DFT results

At the PBEsol ΔSCF on r²SCAN+rVV10 geometries level, a surface Ti atom (bonded to 5 N, and to Cl of the adsorbate; 0.1 Å below the adsorbate-free surface's top heavy atom; one of 2 alike) beside intact adsorbed HfCp2Cl2 on clean TiN(100) (coverage 0.86 per nm²) (remark: its lab check passed, but had no case like this) shows a core-level Ti 2p3/2 binding-energy shift (relative to the substrate's own line) of 0.12 eV.
At the PBEsol ΔSCF on r²SCAN+rVV10 geometries level, a Ti atom (bonded to 4 N, and to 2 O of the surface) of intact adsorbed Ti(NMe2)4 on Mo(110), with half a layer of O in threefold hollows (2×1) (coverage 0.89 per nm²) (remark: not checked against measurements; at best metastable, as a reacted form is lower; less sure for a transition metal in a compound) shows a core-level Ti 2p3/2 binding-energy shift (relative to Ti bonded to 4 N in gaseous Ti(NMe2)4, after adding the adsorbate-free surface's work function) of 0.20 eV.
At the HSE06 ΔSCF on r²SCAN+rVV10 geometries level, a surface Ti atom (bonded to 5 O and Cl; 2.7 Å below the adsorbate-free surface's top heavy atom) beside reacted F2 (split into 2 × F (on Ti)) on chlorinated rutile TiO2(110), with 2.6 terminal Cl and 2.6 bridging Cl per nm² (coverage 0.87 per nm²) (remark: its lab check passed, but had no case like this; the substrate's Ti line converged slowly; other products may be lower; less sure, as electrons probably drifted into a level that the hole pulls down; less sure for a transition metal in a compound) shows a core-level Ti 2p3/2 binding-energy shift (relative to the substrate's own line) of -0.27 eV.